{"compound": "In-Ga-Zn oxide (amorphous, 1:4:1 metal atomic ratio)", "system": "O atom (bonded to 2 Ga and 1 Zn; 2.89 Å from the defect) at an O vacancy holding one H (charge +1; as H on metal; the missing O was bonded to 1 In, 2 Ga and 1 Zn; nearest metals Ga at 1.8 Å, Zn at 2.1 Å, Ga at 2.3 Å, In at 2.4 Å and Ga at 3.5 Å)", "method": "r2SCAN", "remark": "not checked against measurements; a learned potential made the glass; without the cell's charged background, about 0.2 eV higher per unit of positive charge; with the core hole its sign may differ", "initial-state O 1s binding-energy shift (relative to its element's mean in the defect-free film) [eV]": -0.34, "initial-state O 1s binding-energy shift (relative to the same atom without the defect) [eV]": 0.06}